{"compound": "Ir₂Ca₂GeSi", "space_group": "No. 99", "method": "r2SCAN meta-GGA", "average Bader volume of Ca [Å3]": 14.9, "average Bader volume of Ir [Å3]": 21.7, "average Bader volume of Ge [Å3]": 25.0, "average Bader volume of Si [Å3]": 21.6}
{"compound": "dimolybdenum nitride (Mo₂N)", "space_group": "No. 59", "method": "r2SCAN meta-GGA", "average Bader volume of Mo [Å3]": 13.5, "average Bader volume of N [Å3]": 9.0}
{"compound": "Sr₂PO₄I", "space_group": "No. 14", "method": "r2SCAN meta-GGA", "average Bader volume of Sr [Å3]": 18.4, "average Bader volume of P [Å3]": 2.8, "average Bader volume of O [Å3]": 15.9, "average Bader volume of I [Å3]": 56.7}
{"compound": "GaFeGe", "space_group": "No. 70", "method": "r2SCAN meta-GGA", "average Bader volume of Fe [Å3]": 11.8, "average Bader volume of Ga [Å3]": 15.2, "average Bader volume of Ge [Å3]": 16.7}
{"compound": "C₁₂H₁₆OSe₂", "space_group": "No. 2", "method": "r2SCAN+rVV10", "average Bader volume of C [Å3]": 9.6, "average Bader volume of H [Å3]": 6.3, "average Bader volume of O [Å3]": 12.2, "average Bader volume of Se [Å3]": 30.4}
{"compound": "In₄Sc₅Y", "space_group": "No. 123", "method": "r2SCAN meta-GGA", "average Bader volume of Y [Å3]": 24.2, "average Bader volume of Sc [Å3]": 16.4, "average Bader volume of In [Å3]": 31.9}
{"compound": "SnGa₂Ti₃", "space_group": "No. 65", "method": "r2SCAN meta-GGA", "average Bader volume of Ti [Å3]": 12.5, "average Bader volume of Ga [Å3]": 19.2, "average Bader volume of Sn [Å3]": 24.2}
{"compound": "CrV₅", "space_group": "No. 65", "method": "r2SCAN meta-GGA", "average Bader volume of V [Å3]": 12.7, "average Bader volume of Cr [Å3]": 14.6}